S1 Sb2 Sc3 in Immm was studied in r2SCAN, where its formation energy from the elements equals -1.39 eV per atom. As1 Ni2 O6 Sb1 in P-1 was studied in r2SCAN+U+rVV10, where its V/N equals 10.8 Å^3/atom. Si1 Ta2 V3 in P63/mmc was studied in r2SCAN, where its B0 equals 207 GPa. Cd1 Eu3 O1 (100) in Pm-3m was studied in RPBE, where its RPBE-calculated nitrogen adsorption energy ΔE_N* equals -0.95 eV. Within r2SCAN, a neutral vacancy on the oxygen sublattice (VO) in Ca4 O19 Ta6 in I23 is found to have a M_tot(with vacancy) − M_tot(pristine) of 0.00 Bohr magnetons. Cs1 H1 S1 (111) in I4/m was studied in r2SCAN+rVV10, where its surface energy σ equals 0.30 J m⁻². Within DD-r2SCANH with spin-orbit coupling, ordered Mg0.5Hg0.5Se in Pmn21 is found to have a computed energy gap of 1.60 eV. Within r2SCAN, the (110) surface of Ca3BN3 in P4/mmm is found to have an IP of 2.76 eV. Al1 Pt6 Ta1 (111) in P4/mmm was studied in r2SCAN, where its electron work function equals 5.09 eV. Within r2SCAN, Al1 Fe1 V6 (201) in Pm-3 is found to have a surface energy σ of 2.77 J m⁻². Within r2SCAN, for its lowest face, Ba1 Pd1 Sn3 in I4mm is found to have a surface energy of 0.62 J m⁻² and an electron work function of 3.69 eV. As1 Ga1 S1 Zn1 in R3m was studied in r2SCAN+rVV10, where its V/N equals 21.0 Å^3/atom. Within r2SCAN, Co4Ga3Ge in P4/mmm is found to have a formation energy from the elements of -0.12 eV per atom. Within r2SCAN, Al1 Pt1 Y1 (112) in Pnma is found to have a surface energy σ of 1.47 J m⁻². P1 S4 Y1 (101) in I41/acd was studied in the study of adsorption in HSE06 (starting from r2SCAN+rVV10's structures), where its CO adsorption energy (HSE06) equals -0.43 eV. Within r2SCAN, H1 Pd3 Tl1 in Pm-3m is found to have a formation energy from the elements of -0.28 eV per atom.